crystal  space group  case  measured  method  remark  result
LaPdGa₂Si  Imm2  -  -  PET-MAD-S 1.6 (machine-learned potential)  -  formation enthalpy -0.8 eV atom⁻¹
(010) Mg₂Zn₃S₄Se surface  Cm  5.9 Å thick film  -  OFR2  -  electron affinity 3.2 eV
HfZr₅N₅  P-1  Sn on the Zr site (site 3 of 3), 1 of 15 replaced  -  TM  doubtful: it includes the strain energy of another functional's geometry  substitutional energy 4.9 eV
Ca₂AsI  R-3m  neutral I self-interstitial, 28-atom cell, chemical potentials of the pure elements  -  HSE06 hybrid DFT  doubtful: it includes the strain energy of another functional's geometry  defect formation energy 1.5 eV
MnPdNiAu  I-4m2  Zn on the Ni site, 1 of 8 replaced  -  r2SCAN+rVV10  doubtful: it includes the strain energy of another functional's geometry  substitutional energy -1.2 eV
(11-20) CaAlAsO surface  P6₃mc  5.8 Å thick film  -  HSE06 hybrid DFT  -  calculated minimum direct energy gap 2.416 eV
Y₆AsBi₃Sb₂  C2  -  -  r2SCAN meta-GGA  -  density of states within about 0.4 eV of the Fermi energy 0.127 states/eV per atom; mixing enthalpy with respect to C2/m Y₆AsSb₅ and C2/m Y₆AsBi₅ 0.781 meV atom⁻¹
Y₅Ga₂Ge₂  Cm  -  -  DFT (PBEsol)  -  density of states within about 0.4 eV of the Fermi energy 0.700 states/eV per atom; mixing enthalpy with respect to C2/m Y₅Ga₄ and C2/m Y₅Ge₄ -20.99 meV atom⁻¹
(11-20) VMo₂C₂ surface  R-3m  7.4 Å thick film  -  r2SCAN meta-GGA  -  vacuum work function 4.1 eV
(10-10) MgY₃N surface  R-3c  3.9 Å thick film  -  DFT (PBEsol)  -  density of states within about 0.2 eV of the Fermi energy 1.224 states/eV per atom
Ag₂ZnSiTe₄  I-4  Bi on the Si site, 1 of 5 replaced  -  BLYP+U  doubtful  cell spin magnetic moment 0.249 Bohr magnetons; largest atomic spin magnetic moment 0.023 Bohr magnetons
(100) Li₂RuSnO₆ surface  Pnn2  7.4 Å thick film  -  DFT (PBEsol)  -  density of states within about 0.2 eV of the Fermi energy 0.304 states/eV per atom; spin polarization near the Fermi level -9.19 %; largest atomic spin magnetic moment 1.471 Bohr magnetons
NiCu₃Al₂  P3m1  -  -  SCAN+rVV10  -  density of states within about 0.4 eV of the Fermi energy 0.496 states/eV per atom
quicklime (CaO)  P6₃/mmc  (10-11) facet, 8.3 Å thick film  CaO (Fm-3m): electron affinity = 1 eV  DFT-LDA  -  electron affinity 3.3 eV
BaAlSnH  -  (11-20) film, about 11 Å thick (on the ordered crystal's own axes), with F for the outermost H  -  HSE06 hybrid DFT  -  calculated band-gap energy 0.8 eV
molybdenum triboride (MoB₃)  R-3m  Ga on the B site, 1 of 24 replaced  -  v2-sregTM  -  density of states within about 0.4 eV of the Fermi energy 0.139 states/eV per atom
Ca₂CoNiN₂  Pmmm  Ir on the Co site, 1 of 4 replaced  -  SevenNet-l3i5 (machine-learned potential)  -  substitutional energy 0.1 eV
(100) CsGaSe₂ surface  C2/c  10.5 Å thick film  -  DFT-LDA  -  ionization potential (IP) 4.8 eV
MgCo₆Zn₆  Immm  neutral Co vacancy defect (site 1 of 2), 26-atom cell, chemical potentials of the pure elements  -  HSE06 hybrid DFT  doubtful: it includes the strain energy of another functional's geometry  defect formation energy 1.5 eV
RbNa₂As  Pmmn  -  -  DFT-LDA  doubtful: it includes the strain energy of another functional's geometry  formation enthalpy -0.4 eV atom⁻¹
Ba4AlIn3Sn4H4  P3m1  -  -  MACE-MPA-0 (machine-learned potential)  -  bulk modulus 35 GPa
MgHg3Zn2Te6  P3m1  -  -  HSE03  -  calculated widest gap in the density of states around EF 0.508 eV; calculated HOMO-LUMO gap 0.508 eV
TiRh₂  -  thin (010)-oriented layer, around 8 angstroms thick, outermost rhodium swapped out for nickel  -  r2SCAN meta-GGA  -  density of states within about 0.2 eV of the Fermi energy 0.684 states/eV per atom
Ge₂Bi₂Se₅  -  Br on the Se site (next to 3 Bi) in a sheet, 5% Br-doped  -  DFT (PBEsol)  doubtful  vacuum work function 4.4 eV
(001) Sc₂ZrN₃ surface  Immm  19.1 Å thick film  -  HSE12s  -  calculated band-gap energy 0.0 eV
(110) MgLa₂Zn surface  Fm-3m  5.4 Å thick film  -  r2SCAN meta-GGA  -  surface formation energy 0.8 J/m^2
(100) PrMn₂Ge₂ surface  I4/mmm  3.9 Å thick film  -  DFT (PBEsol)  -  surface formation energy 1.8 J/m^2
(11-20) BaMoSbO₆ surface  P312  10.8 Å thick film  -  r2SCAN+D3(BJ)-ATM  -  ionization potential (IP) 6.6 eV
(100) AgCu₂Al₄ surface  I4mm  4.1 Å thick film  -  WC  doubtful: the cell's symmetry or starting geometry may have kept it from a lower structure  density of states within about 0.2 eV of the Fermi energy 0.379 states/eV per atom
SrCaZnAs2  Cmc21  (110) surface, 8.2 Å film  -  HSE06 hybrid DFT  -  calculated band-gap energy 1.6 eV
VW₂GeSi₅  I4mm  neutral Ge antisite on the Si site (site 3 of 5), 36-atom supercell  -  r2SCAN meta-GGA  -  density of states within about 0.4 eV of the Fermi energy 0.246 states/eV per atom
ZrSnS₂Se₂  Pmn2₁  2D slab, 1 monolayer  -  MS-B86bl  -  electron affinity 5.8 eV